{"compound": "YSc2N3", "space_group": "P-3m1", "system": "Zr substituting for Sc, 1 in 8", "method": "PET-OMat-S (machine-learned potential)", "substitution energy [eV]": -0.40}
{"compound": "hcp Co", "system": "Sb at a substitutional site, 1-in-36 replacement", "method": "SevenNet-l3i5 (machine-learned potential)", "substitution energy [eV]": 0.47}